DFT results

Si(111):H (1 H per top Si), etch step Br2(g) → Br (on a further Si) + Br (on a further Si), with the surface's Si-Si parted, and Si-H formed (the first reaction of Br2 near the Ge-Si back bond of (*Si)GeBr3), 1.15 nm² slab model; r²SCAN+rVV10; Br-Br distance at the transition state (a bond that the reaction breaks): 2.71 Å; lower bound on the transition state's imaginary frequency: 373 cm-1